| crystal | theory | remark | result |
|---|---|---|---|
| Mo(C2H5)I3* → Mo(C2H4)I3* + H* on Mo(110) | rev-vdW-DF2 | - | C-H distance in the transition state (breaking bond) 1.40 Å; magnitude of the transition state's imaginary frequency (rigid slab) 697 cm-1; net Bader charge on the adsorbate in the transition state -1.57 e; zero-point correction to the forward barrier -0.21 eV |
| gas-phase dissociative electron attachment e⁻ + SbCl2(OMe) → SbCl(OMe)⁻ + Cl | CCSD(T)//ωB97X-D3(BJ) | not checked against measurements | thermochemical threshold energy at 0 K 2.02 eV |